{"compound": "Si: the Si(001) surface with 1 Al and 2 O added, structure 083788", "method": "PBEsol", "energy difference ΔE with respect to the starting configuration [eV]": 0.62}